First-principles data

(010)-oriented Ta₂NbAsP₂ surface [Amm2, no. 38], 14.9 Å film; r2SCAN+D3(BJ)-ATM; specific surface energy 2.96 J m⁻²
Ba2Ag3ZnAl4 [P-4m2], neutral Zn-on-Al antisite (site 2 of 3), 40-atom cell, from the pure elements; r2SCAN meta-GGA; ΔE_f 0.17 eV